{"compound": "Sc6Zn5Si", "space_group": "Cmmm", "system": "(010) surface, 21.0 Å film", "method": "DFT-r2SCAN", "average nearest-neighbor distance ⟨d_NN⟩ [Å]": 2.825, "film thickness measured between the outermost atomic centers [Å]": 19.03, "shortest interatomic distance [Å]": 2.787}
{"compound": "(1 0 0)-oriented SnNi6Se2 surface", "space_group": "I4mm", "system": "5.5 Å thin film", "method": "DFT-r2SCAN", "average nearest-neighbor distance ⟨d_NN⟩ [Å]": 2.362, "film thickness measured between the outermost atomic centers [Å]": 4.239, "shortest interatomic distance [Å]": 2.252}
{"compound": "(0 0 1)-oriented Ni3Rh2 surface", "space_group": "Immm", "system": "19.2 Å thin film", "method": "DFT-r2SCAN", "average nearest-neighbor distance ⟨d_NN⟩ [Å]": 2.521, "film thickness measured between the outermost atomic centers [Å]": 17.85, "shortest interatomic distance [Å]": 2.491}
{"compound": "NiIrSrSb2", "system": "(100) slab, ~11 Å thick, indexed on the ordered crystal's axes, outermost Ir replaced by Ru", "method": "DFT-PBEsol", "average nearest-neighbor distance ⟨d_NN⟩ [Å]": 2.656, "z_max − z_min of the atomic positions [Å]": 9.718, "nearest-neighbour distance from a substitution site to the rest of the slab [Å]": 2.551}
{"compound": "TiPdIn", "space_group": "P63/mmc", "system": "(10-10) surface, 4.0 Å film", "method": "DFT-r2SCAN", "average nearest-neighbor distance ⟨d_NN⟩ [Å]": 2.730, "film thickness measured between the outermost atomic centers [Å]": 2.828, "shortest interatomic distance [Å]": 2.709}
{"compound": "AlGaZn2Ca", "system": "(100) slab, approximately 10 Å in thickness, {100}-oriented in the parent tetragonal frame, tin in place of the outermost aluminum", "method": "DFT-PBEsol", "average nearest-neighbor distance ⟨d_NN⟩ [Å]": 2.638, "z_max − z_min of the atomic positions [Å]": 8.788, "nearest-neighbour distance from a substitution site to the rest of the slab [Å]": 2.698}
{"compound": "InZnLaCa", "system": "(110) slab, roughly 8 Å in thickness, outermost Ca sites occupied by Ba", "method": "DFT-PBEsol", "average nearest-neighbor distance ⟨d_NN⟩ [Å]": 3.162, "z_max − z_min of the atomic positions [Å]": 6.641, "nearest-neighbour distance from a substitution site to the rest of the slab [Å]": 3.440}
{"compound": "CdHg2SeO6", "space_group": "P-1", "system": "(001) surface, 13.9 Å film", "method": "DFT-r2SCAN", "average nearest-neighbor distance ⟨d_NN⟩ [Å]": 1.857, "film thickness measured between the outermost atomic centers [Å]": 12.92, "shortest interatomic distance [Å]": 1.629}
{"compound": "(1 0 0)-oriented Ag4ScY surface", "space_group": "Cmmm", "system": "5.1 Å thin film", "method": "DFT-r2SCAN", "average nearest-neighbor distance ⟨d_NN⟩ [Å]": 2.855, "film thickness measured between the outermost atomic centers [Å]": 2.958, "shortest interatomic distance [Å]": 2.823}
{"compound": "TaHfSe2Te2", "space_group": "P2/m", "system": "two-dimensional crystal, 3L", "method": "r²SCAN+D3(BJ)", "average nearest-neighbor distance ⟨d_NN⟩ [Å]": 2.681, "z_max − z_min of the atomic positions [Å]": 16.88, "average layer-to-layer distance [Å]": 6.599}
{"compound": "(1 1 0)-oriented Al4CoRh5 surface", "space_group": "P4/mmm", "system": "6.3 Å thin film", "method": "DFT-PBEsol", "average nearest-neighbor distance ⟨d_NN⟩ [Å]": 2.516, "film thickness measured between the outermost atomic centers [Å]": 4.354, "shortest interatomic distance [Å]": 2.478}
{"compound": "(10-10)-oriented CaSrGe surface", "space_group": "P-62m", "system": "13.9 Å thin film", "method": "DFT-r2SCAN", "average nearest-neighbor distance ⟨d_NN⟩ [Å]": 3.085, "film thickness measured between the outermost atomic centers [Å]": 13.43, "shortest interatomic distance [Å]": 2.892}